- RuPtPdCu (F$\bar{4}$3m, cubic): DFT-HSE06 (remark: doubtful: it includes the strain energy of another functional's geometry) formation energy 0.04 eV per atom
- U$_2$RhC$_2$ (I4/mmm, tetragonal): DFT-PBEsol lowest optical phonon at the zone centre (negative if imaginary) 94.98 cm⁻¹